DFT results

| Crystal | System | Functional | Remark | E(+1/-1) − E_V, with E_V of amorphous Si3N4 [eV] |
|---|---|---|---|---|
| an N vacancy near the interface of SiO2 on Si3N4 | 0.7 Å into the amorphous Si3N4 from interface 1 | DFT-HSE06 | one site in one model; the defect moves or rebonds away from this site; this method missed its lab check | 3.11 |